{"compound": "Si(100)-(2×1), with one F on each dimer atom", "system": "etch step (*Si)2(*SiF)SiF + HCl(g) → (*Si)2SiClF + *SiHF (HCl breaking the Si-Si dimer bond), 1.18 nm² cell", "method": "r2SCAN+rVV10", "Si-Cl distance at the transition state (a bond that the reaction forms) [Å]": 3.10, "Si-H distance at the transition state (a bond that the reaction forms) [Å]": 1.74, "chlorine–hydrogen separation in the transition state for the bond that breaks [Å]": 1.79, "scissile Si–Si bond length in the transition-state geometry [Å]": 2.91, "lower limit of the transition-state imaginary vibrational frequency [cm-1]": 690}